{"formula": "α-Al2O3 with a hydroxylated (1-102) facet carrying terminal OH at 4.1 nm⁻² and bridged OH at 4.1 nm⁻²", "case": "surface Al atom (bonded to 5 O, and to Cl of the adsorbate; 1.7 Å below the adsorbate-free surface's top heavy atom; one of 2 alike) beside intact adsorbed HfCl4, coverage 0.82 per nm²", "xc": "HSE06 ΔSCF on r2SCAN+rVV10 geometries", "remark": "its lab check passed, but had no case like this; a bond of the surface opens", "Al 2p3/2 binding energy shift relative to the substrate peak [eV]": 0.09}
{"formula": "AlN(0001) with 75% F coverage relative to the top-layer Al sites", "case": "surface Al atom (bonded to 3 N, and to O of the adsorbate; 1.8 Å below the adsorbate-free surface's top heavy atom; Al-N 1.88 to 1.89 Å, Al-adsorbate O 1.77 Å) beside intact adsorbed acetylacetone (enol), coverage 1.00 per nm²", "xc": "r2SCAN ΔSCF on r2SCAN+rVV10 geometries", "remark": "its lab check passed, but had no case like this; the slab has an unscreened polarization field; the slab's own field lowers the top's lines by roughly 0.55 eV against the substrate's; a bond of the surface opens", "Al 2p3/2 binding energy shift relative to the substrate peak [eV]": 0.00, "initial-state Al 2p3/2 chemical shift referenced to the substrate signal [eV]": -0.21}